Calculated properties

transition-state theory on r2SCAN+rVV10 run on single Mo adatom on the Cu_0.75Zr_0.25 top layer of Cu(100) (remark: not checked against measurements; the adatom is metastable, as it's lower once it enters or rearranges the surface; functionals disagree on its spin; the added element's arrangement is assumed; the prefactor is assumed, and may be tenfold off) finished: hopping rate per path in the easiest direction at 25 °C = 1.5e+07 s⁻¹, hopping rate per path in the easiest direction at 100 °C = 2.5e+08 s⁻¹, hopping rate per path in the easiest direction at 250 °C = 6.8e+09 s⁻¹, hopping rate per path in the easiest direction at 400 °C = 4.5e+10 s⁻¹